First-principles data

[r2SCAN] Cd4SnTe5 (I4/mmm), same cell size and shape as Ca4SnTe5: density of states N(E) averaged over approximately EF ± 0.2 eV = 0.257 states/eV per atom
[r2SCAN] BaGaSiF (P4/nmm) (remark: doubtful): density of states N(E) averaged over approximately EF ± 0.2 eV = 0.100 states/eV per atom
[r2SCAN] ZrGeSb (P4/nmm): density of states N(E) averaged over approximately EF ± 0.2 eV = 0.319 states/eV per atom
[HSE06] PtBiTe (Pmn2_1), +2.4% [001] uniaxial strain: density of states N(E) averaged over approximately EF ± 0.2 eV = 0.438 states/eV per atom, E(ε) − E(0) = 4.800 meV per atom, longitudinal stress in uniaxial tension (+) or compression (−) = 2.295 GPa
[r2SCAN] TiNiGa (P-62m): density of states N(E) averaged over approximately EF ± 0.2 eV = 0.550 states/eV per atom
[LDA] Ti3NiRh2 (P4/mmm): density of states N(E) averaged over approximately EF ± 0.2 eV = 1.250 states/eV per atom
[HSE06] LaYCu2 (Amm2): density of states N(E) averaged over approximately EF ± 0.2 eV = 0.700 states/eV per atom, mean magnitude of the group velocity on the Fermi surface = 3.352 10⁵ m/s
[HSE06] Si2Te5 (C2/m): density of states N(E) averaged over approximately EF ± 0.2 eV = 0.186 states/eV per atom